Computed values

rev-vdW-DF2 run on NbWTe₄ [P6̄m2], W_{Te}× (next to 3 W), 24-atom supercell, elemental reference states finished: formation energy = 4.07 eV